4H-BaSrMn2O6
functional: r²SCAN
largest single-site spin moment (m_max): 2.790 Bohr magnetons

Co3Ag3Sn2 in Pmm2
functional: PBE
remark: doubtful: the k-mesh, or the interpolation on it, may be too coarse
largest single-site spin moment (m_max): 1.589 Bohr magnetons